Simulation summary

Cs₂TlV₃F₁₂ (space group P1̄, no. 2) was studied in r²SCAN+U, where its CBM effective mass equals 35.00 m0. Within DFT-r2SCAN, KLa₅S₈ (space group I4̄, no. 82) is found to have a CBM effective mass of 0.92 m0. zirconium pyrophosphate (space group P2₁/c, no. 14) was studied in DFT-r2SCAN, where its CBM effective mass equals 2.00 m0. VP₂H₈Br₆ (space group I4/m, no. 87) was studied in r²SCAN+rVV10, where its CBM effective mass equals 3.40 m0. Within r²SCAN+rVV10, C₁₁H₁₃FO₄ (space group C2, no. 5) is found to have a CBM effective mass of 6.80 m0. C₂₄H₃₄CoN₂O₁₀ (space group P1̄, no. 2) was studied in r²SCAN+rVV10, where its CBM effective mass equals 28.00 m0. Within r²SCAN+rVV10, RbTlS (space group Pnma, no. 62) is found to have a CBM effective mass of 0.61 m0. Within DFT-r2SCAN, octalithium stannate (space group R3̄, no. 148) is found to have a CBM effective mass of 0.64 m0.